First-principles data

DFT (r2SCAN) predicts that an O atom (bonded to 1 Ga and 3 Zn; 2.67 Å from the defect) at interstitial H (charge +1; as a hydroxyl; nearest metals Zn at 2.5 Å, Zn at 2.5 Å, In at 2.7 Å, Ga at 3.0 Å and Ga at 3.0 Å) in a-InGaZnO4 model prepared by cooling at 270 K/ps (remark: not checked against measurements; a learned potential made the glass; without the cell's charged background, about 0.2 eV higher per unit of positive charge; with the core hole its sign may differ) has a ΔEB(O 1s, initial state) with respect to the pristine-film O average of 0.25 eV and an initial-state ΔBE(O 1s) vs. the same atom without the defect of 0.15 eV. detailed balance with unit sticking on r²SCAN+rVV10//rev-vdW-DF2 gives atomic F adsorbed on Si/Ti-terminated Ti5Si3(0001) (remark: the same calculation in rev-vdW-DF2 missed its lab check on binding energies; run without spin, with rev-vdW-DF2's change with spin added; the program warned about an electronic state) a common logarithm of the desorption rate coefficient k_des in s⁻¹ at 200 °C of -53.2, a common logarithm of the desorption rate coefficient k_des in s⁻¹ at 300 °C of -41.3 and a common logarithm of the desorption rate coefficient k_des in s⁻¹ at 400 °C of -33.0. harmonic transition-state theory on rev-vdW-DF2 gives the decomposition of a surface-bound C6 chain to 2 CCC adsorbates on the (0001) surface of ruthenium (chain-C6: a chain of bare carbon atoms) (remark: this method missed its lab check on barriers) a log10 k_fwd (s⁻¹) at 200 °C of -0.3, a log10 k_fwd (s⁻¹) at 300 °C of 1.8, a log10 k_fwd (s⁻¹) at 400 °C of 3.3 and a log10 of the reverse rate coefficient in s⁻¹ per surface site at 300 °C, for unit coverages of the reacting species of -1.0. DFT (r2SCAN) gives Pt_Ti-V_Ti in C54 titanium disilicide (Fddd, #70) (in the lowest form on its migration path) (remark: a rival form or path lies close; not checked against measurements) a lowest principal elastic dipole moment (positive sign: defect expands the lattice) of -10.1 eV, an intermediate principal elastic dipole component (sign convention: positive = expansive) of -6.1 eV and a maximum eigenvalue of the elastic dipole tensor Pij (positive = expansive) of 0.1 eV. rev-vdW-DF2 gives trisilylamine adsorbed on bare cubic TaN(100), distorted (coverage 0.65 per nm², intact) (remark: the same calculation in r2SCAN+rVV10 missed its lab check; the thin slab distorts; the surface is metastable, as it has a lower form; at best metastable, as a reacted form is lower in r2SCAN+rVV10; a bond of the surface opens) an adsorption energy, negative when adsorption is favourable of -2.11 eV. DFT-PBEsol predicts that the A step (close-packed, with a square microfacet) on the (111) surface of Pt (Fm-3m) (unreconstructed, one layer high, from the vicinal (557) surface with terraces 13.6 Å wide) (remark: rough, as it depends on the slab's thickness; such dipoles came out smaller than the few measured ones) has a step dipole moment per repeat unit (positive when it reduces the work function) of 0.068 D. hybrid DFT (HSE06) gives wurtzite Ga0.75Sc0.25N with Y on 4.17% of the cation sites (stress-free, one quasi-random Ga34Sc12Y2N48 cell) (remark: not checked against measurements) a vL along c at constant D of 7.18 km/s. RPBE//rev-vdW-DF2 gives Al(C2H5)3I(ads) → Al(C2H5)3(ads) + I(ads) on Al-terminated Al3Ta(110) (remark: only an estimate, as no saddle converged) an activation energy (Ea) relative to the adsorbed reactant state of 0.28 eV. hybrid DFT (HSE06) gives interstitial C near the interface of SiO2 with the polar 4H-SiC faces, (0001) and (000-1) (0.9 Å into the amorphous SiO2 from interface 2, the C face, (000-1), of 4H-SiC against SiO2, bonded to 2 O + 1 Si at charge +1, bonded to 2 O + 2 Si at charge -2, Fermi level at the VBM of 4H-SiC, against graphite) (remark: one site in one model; includes a wider rearrangement of the stack; the defect moves or rebonds away from this site; not converged with the cell's size; not checked against measurements) an E_form(q = -2) of 9.54 eV. r²SCAN+rVV10 gives the band of the antisymmetric Si-H stretch of SiH3 bonded to Si (one mode per cell) at the reacting site before the step SiH3* → SiH* + H2(g) (at two bonded surface atoms (Si-SiH3 and Si-H)) on otherwise hydrogen-terminated Si(110) surface (1.3 nm² cell) an average length of the bonds undergoing the stretching vibration of 1.487 Å and a bond-parallel Cartesian force constant k∥ between the two bonded atoms of 16.4 eV/Å². DFT (r2SCAN) predicts that an O atom (bonded to 2 Ga and 2 Zn; to 2 Ga and 1 Zn without the defect; 3.15 Å from the defect) at an O vacancy (charge 0; the missing O was bonded to 2 Ga and 1 Zn; nearest metals Ga at 1.6 Å, Ga at 1.6 Å, Zn at 2.9 Å, Zn at 3.4 Å and Zn at 3.4 Å) in amorphous Ga-Zn-O with Ga:Zn = 1:2 (remark: not checked against measurements; a learned potential made the glass; includes a lasting rearrangement of the glass; with the core hole its sign may differ) has a ΔEB(O 1s, initial state) with respect to the pristine-film O average of 0.26 eV and an initial-state ΔBE(O 1s) vs. the same atom without the defect of 0.16 eV. DFT-PBEsol gives Ru on Ni's site in MnP-type NiSi (Pnma) (remark: not checked against measurements) a trace of the relaxation volume tensor of 5.4 Å3, a biaxial strain coefficient of the formation energy, (001) plane, tensile strain positive of -4 meV/% and a ∂E_form/∂ε for [100] uniaxial loading with free lateral relaxation, tensile strain positive of -33 meV/%. HSE06 + Boltzmann transport with a constant relaxation time predicts that C14 Laves phase Li2Ca (P63/mmc) (r2SCAN structure) (remark: the same calculation in r2SCAN missed its lab check on Hall coefficients for a constant mean free path; a component's sign depends on the scattering that is assumed) has an ordinary low-field Hall coefficient RH for B ∥ a at 295 K (negative for electrons) of -2.55 ×10⁻¹⁰ m³/C, an ordinary Hall resistivity per unit field ρH/B at 295 K for weak B along c (negative for electron-like conduction) of -2.48 ×10⁻¹⁰ m³/C and a direction-averaged initial slope dρ_H/dB of the ordinary Hall resistivity at 295 K (negative if electron-like) of -2.52 ×10⁻¹⁰ m³/C. r²SCAN+rVV10 predicts that iPrOH adsorbed on bare NiAl(110) (coverage 1.08 per nm², intact) (remark: this method missed its lab check) has an adsorption energy, negative when adsorption is favourable of -0.94 eV. PBE0-D3(BJ) predicts that gaseous Cr(CO)5(PH3) has a dipole moment of 3.67 D, an energy of the highest occupied molecular orbital of -6.87 eV, a calculated energy difference between the LUMO and the HOMO of 5.49 eV, a ZPE of 187.4 kJ/mol, a S⦵(298 K) of 483 J/(mol K) and an ω of the strongest IR band (harmonic) of 2070 cm⁻¹. scalar-relativistic CCSD(T) predicts that the Se + Ru system (two neutral atoms in free space) (lowest electronic state found, spin-unrestricted) (remark: unlike r2SCAN's) has a number of excess majority-spin electrons at a distance of 1.2 Å of 0.00 and a number of excess majority-spin electrons at a distance of 1.8 Å of 0.00. ωB97M-V//ωB97X-D3(BJ) predicts that the gas-phase dissociative ionization e⁻ + nPrNH2 → nPr⁺ (rearranged) + NH2 + 2 e⁻ (parent molecule: propylamine) has a minimum energy thermochemically required for the reaction at 0 K of 10.69 eV. hybrid DFT (HSE06) gives a regular As-As bond with added F near the interface of Al2O3 on As-terminated In0.5Ga0.5As(001) (1.2 Å into the In0.5Ga0.5As from interface 1, the upper As-terminated (001) face of In0.5Ga0.5As against Al2O3) (remark: one site in one model; the passivant doesn't stay bonded at the defect) a total spin magnetic moment (q = +1) of 0.00 μ_B, a minimum bond length at the F atom (F–Al bond), charge state +1 of 1.882 Å and an IAO atomic charge of F for the defect in charge state +1 of -0.54 e. B2GP-PLYP-D3(BJ)//ωB97X-D3(BJ) gives the formation of the TaF(NH2)⁺/F⁻ ion pair in electron collisions with free TaF2(NH2) molecules (remark: not checked against measurements; a ground state's spin is unsure) a minimum energy thermochemically required for the reaction at 0 K of 10.44 eV. DD-r²SCAN gives a Pd_Si center in 4H-carborundum (in its lowest form at each charge) (remark: not checked against measurements) a relaxation volume ΔV_rel of the -1 charge state, Fermi energy at the valence band edge of 7.6 Å3, a relaxation volume (charge state -1, electron reservoir at the CBM) of 7.1 Å3, a biaxial strain coefficient of the formation energy ((001) plane, tensile strain positive) in charge state -1, Fermi energy at the valence-band maximum of -164 meV/% and a strain coefficient of the formation energy for uniaxial stress along [100], tension positive, charge state q = -1, EF = VBM of -65 meV/%. optB88-vdW//rev-vdW-DF2 gives the reaction Rh(Cp)* + O* → Rh(cyclo[CCHCHCHCH])* + OH* on Rh(111) (remark: the same calculation in rev-vdW-DF2 missed its lab check) a ΔE‡ from the separately adsorbed reactants of 1.65 eV. ωB97M-V//ωB97X-D3(BJ) gives gaseous ZrI (name: zirconium monoiodide) (remark: a ground state's spin is unsure) a VIE of 6.49 eV. DFT (r2SCAN) gives wurtzite Al0.75Sc0.25N containing 12.5 at.% boron relative to total cations (stress-free, one quasi-random Al30Sc12B6N48 cell) an ε11^S (static, ⊥ c) of 10.58 and a static dielectric constant along c at fixed strain of 13.97. transition-state theory on rev-vdW-DF2//r²SCAN+rVV10 gives the reaction [C5HF6O2]* + Ru(tmm)(CO)3 → [C5HF6O2]Ru(tmm)(CO)2* + CO (Ru(tmm)(CO)3 = tricarbonyl(trimethylenemethane)ruthenium) at a full inhibitor layer of hexafluoroacetylacetone (enol) (bound by Hhfac → C5HO2F6* + ½ H2; 2.7 per nm²) on bare copper(111) (1.48 nm² cell, gas at 10 Pa) (remark: not checked against measurements; an unconfirmed saddle; the separated products may be too high; with estimated vibrations) a base-10 logarithm of the per-site net rate in s⁻¹ at 150 °C, assuming no competing reactions of -24.5, a base-10 logarithm of the per-site net rate in s⁻¹ at 250 °C, assuming no competing reactions of -19.9 and a base-10 logarithm of the per-site net rate in s⁻¹ at 350 °C, assuming no competing reactions of -16.8.